Calculated properties

According to r2SCAN+rVV10, an isolated Cu adatom on Al(111) with 25% W in the top layer (remark: the adatom is metastable, as it's lower once it enters or rearranges the surface; the added element's arrangement is assumed) has a shortest adatom–W bond length at the global-minimum site of 2.44 Å, a vertical distance above the outermost atom of the clean surface, at the minimum-energy site of 1.65 Å and a size of the adatom's Hirshfeld spin moment at its lowest-energy binding site of 0.00 μB.

At the r2SCAN+rVV10 level, an isolated Ta adatom on strained W(110) (in-plane ε_xx = ε_yy = −1.5%) shows a shortest adatom–W bond length at the global-minimum site of 2.52 Å, a vertical distance above the outermost atom of the clean surface, at the minimum-energy site of 1.94 Å, a Bader charge q in the most favorable site of 0.32 e and a size of the adatom's Hirshfeld spin moment at its lowest-energy binding site of 0.00 μB.